Computed values

Ga3AsSb2 (Pm), tin replacing gallium (site 3 of 6), 1/12 substitution; r²SCAN (remark: doubtful: it includes the strain energy of another functional's geometry); substitutional energy 1.06 eV
InSc2GaN4 (I-4m2); GGA-PBE; mean atomic volume 11.6 Å3/atom
CuBa2O2Cl (R-3m), neutral vacant chlorine site, 24-atom simulation cell; GGA-PBEsol; calculated largest eigenvalue gap in the neighborhood of the Fermi level 1.124 eV; calculated occupied-unoccupied gap 0.301 eV
Ni2LaGe2 (I4/mmm); r²SCAN; density of states within about 0.4 eV of the Fermi energy 0.711 states/eV per atom
ordered Si0.5Ge0.5 (Pmma), tantalum replacing silicon, 1/16 substitution; revPBE; total magnetic moment per cell 0.926 μB; maximum local spin moment 0.860 μB
RuO2 (110) surface (Pa-3), 3.4 Å thick film; PET-OMAD-S (machine-learned potential); γ_surf 1.65 J/m²
GaTlSeTe (P-6m2), arsenic replacing tellurium, 1/8 substitution; LDA (remark: doubtful: it includes the strain energy of another functional's geometry); substitutional energy 0.78 eV
RbKBr2 (P4/mmm); GGA-PBE; unit cell dimension a 4.117 Å; lattice constant c 8.248 Å; D_calc 3.378 g/cm^3; mean nearest-neighbor separation 3.550 Å; avg. distance from K to its 8 NNs 3.532 Å
W2Ta2S3Te3Se2 (P3m1); r²SCAN; density of states within about 0.4 eV of the Fermi energy 0.458 states/eV per atom
Ti6CN5 (C2/m); GGA-PBEsol; formation energy per atom -1.78 eV atom⁻¹
AlNi (11-20) surface (R-3m), 4.1 Å thick film; GGA-PBE; density of states within about 0.2 eV of the Fermi energy 0.908 states/eV per atom
Sr2MgB2S6 (C2/m), P substituting for S (3-fold site), 1 in 18; GGA-PBE (remark: doubtful: it includes the strain energy of another functional's geometry); substitutional energy 2.15 eV
ordered In0.8Ga0.2P (100) surface (Imm2), 6.1 Å thick film; GGA-PBEsol; mean nearest-neighbor separation 2.458 Å; film thickness (nucleus to nucleus) 4.640 Å; shortest interatomic contact 2.317 Å
ordered Sn0.5Ge0.5Se (Pmc2_1), two-dimensional structure, 1L; HSE06@PBE (remark: doubtful); valence band maximum below the vacuum level 5.01 eV
NiPdSi2 (010) surface (P2_1/m), 5.1 Å thick film; GGA-PBE; work function Φ 4.55 eV
W3S5Te (Cm), sheet, 2 layers; GGA-PBEsol (remark: doubtful); valence band maximum below the vacuum level 4.46 eV
V2CSi (11-20) surface (R-3m), 8.6 Å thick film; GGA-PBE (remark: doubtful: it includes the strain energy of another functional's geometry); γ_surf 2.30 J/m²
α-GeSe, two-dimensional structure, 1L; rev-vdW-DF2 (remark: doubtful); directional harmonic mean hole mass ⟨1/mh*⟩⁻¹ 0.201 m0
Al2Ga2InAs5 (R3m); GGA-PBEsol; lowest zone-center optical phonon frequency (negative if imaginary) 36.84 cm⁻¹
Mg3ZnSi4O12 (C2); GGA-PBE (remark: doubtful); directional harmonic mean hole mass ⟨1/mh*⟩⁻¹ 4.496 m0
SbTe2 (P-3m1), neutral Sb vacancy, 27-atom cell; GGA-PBEsol; density of states within about 0.4 eV of the Fermi energy 0.659 states/eV per atom
ZrTaC2 (P4/mmm); revTPSS (remark: doubtful: it includes the strain energy of another functional's geometry); ΔE_mix vs. Fm-3m TaC and Fm-3m ZrC 0.335 meV atom⁻¹
ordered Sc0.5Ga0.5N (10-10) surface (R-3m), 5.4 Å thick film; GGA-PBEsol; mean nearest-neighbor separation 1.926 Å; film thickness (nucleus to nucleus) 7.714 Å; shortest interatomic contact 1.835 Å
cubic AlP, neutral vacant phosphorus site, 54-atom simulation cell; revPBE (remark: doubtful: the moment doesn't fit the electron count, so bands are partly filled on this k-mesh); total magnetic moment per cell 0.747 μB; maximum local spin moment 0.031 μB